First-principles data

Within GGA-PBEsol, Pt at the (10-11)[1-210] symmetric tilt grain boundary in hcp Ru (one solute atom per 0.66 nm²) (remark: the same calculation in r2SCAN missed its lab check) is found to have a ΔE_seg for the most stable segregation site, bulk Ru substitutional reference (negative = attractive) of -0.06 eV.